Calculated properties

Q: What does LAK on r²SCAN geometries give for an O atom (bonded to 1 In and 2 Ga; 3.87 Å from the defect) at interstitial H (charge -1; as a hydroxyl; nearest metals Ga at 2.4 Å, Ga at 2.6 Å, Zn at 2.9 Å, In at 2.9 Å and Zn at 3.0 Å) in amorphous InGaZnO4 (remark: such values missed their lab check; a learned potential made the glass; it may ionize in a larger cell; metals trap two of the electrons, and in HSE06 such forms are almost never as stable as charge +1; includes a lasting rearrangement of the glass)?
A: The electric quadrupole coupling constant C_Q of the O-17 nucleus is 4.93 MHz.

Q: What does LAK on r²SCAN geometries give for an O atom (bonded to 3 In and 1 Ga at 1.98 to 2.58 Å) in amorphous InGaZnO_x (In/Ga/Zn molar ratio 10/1/1) (non-defective cell, melt-quench realization 3) (remark: such values missed their lab check; a learned potential made the glass; the sign means little, as η is near 1)?
A: The electric quadrupole coupling constant C_Q of the O-17 nucleus is 2.94 MHz.

Task: estimate the HSE06 on r²SCAN geometries result for an O atom (bonded to 1 In, 2 Ga and 1 Zn; to 1 In, 1 Ga and 1 Zn without the defect; 1.74 Å from the defect) at an O vacancy holding one H (charge +1; as H on metal; the missing O was bonded to 1 In, 1 Ga and 2 Zn; nearest metals In at 1.9 Å, Zn at 2.0 Å, Zn at 2.1 Å, Ga at 2.2 Å and Ga at 3.6 Å) in amorphous InGaZnO_x (In/Ga/Zn molar ratio 2/1/1) (remark: such values missed their lab check; a learned potential made the glass).
Answer: electric quadrupole coupling constant C_Q of the O-17 nucleus -1.92 MHz

Q: What does HSE06 on r²SCAN geometries give for an O atom (bonded to 3 Ga; 2.55 Å from the defect) (the higher in coupling of 2 such) at an O vacancy holding one H (charge -1; as H on metal; the missing O was bonded to 3 Ga; nearest metals Ga at 1.6 Å, Ga at 1.9 Å, Ga at 2.4 Å, Ga at 3.2 Å and Ga at 3.5 Å) in non-crystalline Ga2O3 (remark: such values missed their lab check; a learned potential made the glass; metals trap two of the electrons, and in HSE06 such forms are almost never as stable as charge +1)?
A: The electric quadrupole coupling constant C_Q of the O-17 nucleus is 6.31 MHz.

Task: estimate the LAK on r²SCAN geometries result for an O atom (neighbours Ga at 1.82 Å (which has 4 O), Zn at 1.98 Å (4 O), Zn at 2.16 Å (4 O), Zn at 2.19 Å (5 O); 2.8 Å from the defect) at an O vacancy holding one H (charge +1; as H on metal; the missing O was bonded to 2 Ga and 2 Zn; nearest metals Ga at 1.9 Å, Zn at 2.1 Å, Zn at 2.5 Å, Ga at 3.0 Å and Zn at 3.1 Å) in amorphous In-Ga-Zn oxide (In:Ga:Zn = 1:3:6) (remark: such values missed their lab check; a learned potential made the glass; the sign means little, as η is near 1).
Answer: electric quadrupole coupling constant C_Q of the O-17 nucleus -2.85 MHz and quadrupolar asymmetry parameter η_Q 0.94

Task: estimate the r2SCAN result for an O atom (bonded to 3 In at 2.06 to 2.18 Å) in amorphous In-Ga-Zn oxide (In:Ga:Zn = 2:2:1) (defect-free, quenched sample 5) (remark: such values missed their lab check; a learned potential made the glass).
Answer: electric quadrupole coupling constant C_Q of the O-17 nucleus 5.28 MHz and quadrupolar asymmetry parameter η_Q 0.59

Task: estimate the r2SCAN result for an O atom (bonded to 3 In and 1 Ga at 1.95 to 2.51 Å) in amorphous In-Ga oxide (In:Ga = 3:1) (defect-free, quenched sample 4) (remark: such values missed their lab check; a learned potential made the glass).
Answer: electric quadrupole coupling constant C_Q of the O-17 nucleus 3.77 MHz and quadrupolar asymmetry parameter η_Q 0.86

Q: What does HSE06 on r²SCAN geometries give for an O atom (bonded to 1 Ga and 2 Zn; 3.89 Å from the defect) at an O vacancy holding one H (charge +1; as H on metal; the missing O was bonded to 2 Ga and 1 Zn; nearest metals Ga at 1.7 Å, Zn at 2.9 Å, Ga at 3.0 Å, Zn at 3.4 Å and Zn at 3.4 Å) in a-Ga-Zn-O (cation ratio Ga:Zn = 1:2) (remark: such values missed their lab check; a learned potential made the glass)?
A: The electric quadrupole coupling constant C_Q of the O-17 nucleus is 5.28 MHz.

Q: What does LAK on r²SCAN geometries give for an O atom (bonded to 2 In and 1 Ga; 3.00 Å from the defect) at an O vacancy (charge 0; the missing O was bonded to 1 In and 2 Ga; nearest metals Ga at 1.5 Å, In at 1.7 Å, Ga at 2.9 Å, In at 3.0 Å and Zn at 3.2 Å) in amorphous InGaZnO_x (In/Ga/Zn molar ratio 4/2/3) (remark: such values missed their lab check; a learned potential made the glass)?
A: The electric quadrupole coupling constant C_Q of the O-17 nucleus is 4.91 MHz.

Task: estimate the r2SCAN result for an O atom (bonded to 1 In, 1 Ga and 1 Zn; 2.76 Å from the defect) at an O vacancy holding two H (charge 0; as two H on metals; the missing O was bonded to 4 In; nearest metals In at 1.9 Å, In at 2.2 Å, In at 2.4 Å, In at 2.4 Å and Ga at 3.4 Å) in amorphous InGaZnO_x (In/Ga/Zn molar ratio 3/1/2) (remark: such values missed their lab check; a learned potential made the glass).
Answer: electric quadrupole coupling constant C_Q of the O-17 nucleus 4.11 MHz and quadrupolar asymmetry parameter η_Q 0.63

Task: estimate the HSE06 on r²SCAN geometries result for an O atom (bonded to 3 In and 1 Zn; 3.24 Å from the defect) at an O vacancy (charge 0; the missing O was bonded to 1 In and 3 Zn; nearest metals Zn at 1.5 Å, Zn at 1.7 Å, Zn at 1.7 Å, Zn at 2.7 Å and In at 3.0 Å) in a-In-Zn-O (cation ratio In:Zn = 1:1) (remark: such values missed their lab check; a learned potential made the glass; it may ionize in a larger cell; includes a lasting rearrangement of the glass).
Answer: electric quadrupole coupling constant C_Q of the O-17 nucleus -2.69 MHz

Q: What does r2SCAN give for an O atom (bonded to 4 Zn; 3.05 Å from the defect) at an O vacancy holding two H (charge 0; as two H on metals; the missing O was bonded to 4 In; nearest metals In at 2.3 Å, In at 2.6 Å, In at 2.6 Å, In at 2.8 Å and Zn at 3.0 Å) in a-In-Zn-O (cation ratio In:Zn = 1:2) (remark: such values missed their lab check; a learned potential made the glass)?
A: The electric quadrupole coupling constant C_Q of the O-17 nucleus is 2.68 MHz and the quadrupolar asymmetry parameter η_Q is 0.46.

Task: estimate the r2SCAN result for an O atom (bonded to 2 In, 1 Ga and 1 Zn; 3.03 Å from the defect) at interstitial H (charge -1; as H on metal; nearest metals Ga at 1.7 Å, Ga at 1.8 Å, In at 2.7 Å, Zn at 3.0 Å and Ga at 3.3 Å) in amorphous InGaZnO_x (In/Ga/Zn molar ratio 2/1/2) (remark: such values missed their lab check; a learned potential made the glass; usually not the lowest form at this charge).
Answer: electric quadrupole coupling constant C_Q of the O-17 nucleus 1.74 MHz and quadrupolar asymmetry parameter η_Q 0.53

Q: What does LAK on r²SCAN geometries give for an O atom (neighbours Zn at 1.88 Å (which has 4 O), In at 2.07 Å (5 O), In at 2.13 Å (5 O); 2.49 Å from the defect) at interstitial H (charge -1; as H on metal; nearest metals Zn at 1.6 Å, In at 2.1 Å, In at 3.1 Å, In at 3.6 Å and Zn at 3.6 Å) in a-In-Zn-O (cation ratio In:Zn = 2:1) (remark: such values missed their lab check; a learned potential made the glass; usually not the lowest form at this charge)?
A: The electric quadrupole coupling constant C_Q of the O-17 nucleus is 5.00 MHz and the quadrupolar asymmetry parameter η_Q is 0.45.

Task: estimate the LAK on r²SCAN geometries result for an O atom (bonded to 1 Ga and 2 Zn; 3.58 Å from the defect) at an O vacancy holding one H (charge +1; as H on metal; the missing O was bonded to 2 Ga and 1 Zn; nearest metals Ga at 1.7 Å, Zn at 1.8 Å, Ga at 3.0 Å, Zn at 3.5 Å and Zn at 3.5 Å) in a-Ga-Zn-O (cation ratio Ga:Zn = 1:5) (remark: such values missed their lab check; a learned potential made the glass; includes a lasting rearrangement of the glass).
Answer: electric quadrupole coupling constant C_Q of the O-17 nucleus 4.03 MHz

Q: What does HSE06 on r²SCAN geometries give for an O atom (bonded to 3 In and 1 Ga; 3.02 Å from the defect) at an O vacancy holding two H (charge 0; as two H on metals; the missing O was bonded to 4 In; nearest metals In at 2.1 Å, In at 2.2 Å, In at 2.6 Å, In at 2.6 Å and In at 3.5 Å) in a-In-Ga-O (cation ratio In:Ga = 2:1) (remark: such values missed their lab check; a learned potential made the glass)?
A: The electric quadrupole coupling constant C_Q of the O-17 nucleus is -4.20 MHz.